{"formula": "film of Zr2Ni on GaN(0001)", "xc": "r²SCAN with HSE06 band edges", "remark": "this method failed its lab check", "ΦBn [eV]": 0.36, "ΦBp [eV]": 2.79}
{"formula": "film of Zr3In on CdSe(0001)", "xc": "r2SCAN", "interface energy E_int [J/m2]": -0.57}
{"formula": "Cd(0001)/Ti-terminated Ti2SC(0001)", "xc": "r²SCAN+rVV10", "ideal work of separation [J/m2]": 2.67, "work of adhesion (capped at twice the metal surface energy) [J/m2]": 0.92, "contact angle (CA) [deg]": 0, "vertical distance across the interface [Å]": 2.51}
{"formula": "In3Hf on Al2O3", "xc": "r2SCAN", "remark": "a learned potential made the glass", "electrode work function (WF) after interface cleavage [eV]": 4.036, "unrelaxed interfacial separation energy per unit area [J/m2]": 0.663}